Simulation summary

HSE06 hybrid DFT predicts that an O–N defect pair (O_{N}–N_{B}) in h-boron nitride (at the measured lattice, charge 0, spin 1/2, about Cs symmetry, nucleus: B with 3 N at 1.44 to 1.45 Å, 3.12 Å from the atom with the most spin, mean of 2 alike) (remark: in a test radical the isotropic part was over 25% off the all-electron value) has a boron-11 hyperfine tensor eigenvalue closest to zero of -0.72 MHz, an intermediate-magnitude principal value of A(¹¹B) of -0.84 MHz, a largest-magnitude principal value of A(¹¹B) of 1.33 MHz and a part of the ¹¹B hyperfine constant a_iso due to core-electron spin polarization of 0.02 MHz.